First-principles data

an α-In$_{2}$Se$_{3}$-type monolayer of AlGaS$_{2}$Se with S-Al-Se-Ga-S stacking from the bottom (relaxed from a polar start, fourfold metal below and sixfold above) was studied in r2SCAN+rVV10 (remark: not checked against measurements; another form is lower than the polar one), where its r(Al–Se) at the 4-coordinate Al site equals 2.29 angstrom, its r(Al–S) at the 4-coordinate Al site equals 2.32 angstrom, its r(Ga–S) at the 6-coordinate Ga site equals 2.38 angstrom and its r(Ga–Se) at the 6-coordinate Ga site equals 2.68 angstrom.